Simulation summary

beryllium–gallium neutral-atom pair in isolation, lowest electronic state found; scalar-relativistic r²SCAN; highest occupied orbital energy (1.4 Å apart): -5.36 eV; highest occupied orbital energy (1.5 Å apart): -5.13 eV; highest occupied orbital energy (1.6 Å apart): -4.94 eV; highest occupied orbital energy (1.8 Å apart): -4.63 eV; highest occupied orbital energy (2 Å apart): -4.31 eV; highest occupied orbital energy (2.2 Å apart): -4.05 eV
aqueous Si–O cleavage intermediate of Si(OH)F2-OSiH3 (cluster model for SiO2) with HCl as the attacking reagent, 3 further explicit waters, etchant at 1 mol/L, its parts already together, associative path; at this point: adduct; B3LYP-D4/C-PCM; Si-O distance (bond to the leaving group): 1.624 Å; Si-Cl distance (new bond): 2.448 Å; angle between the new bond and the bond to the leaving group: 89 degrees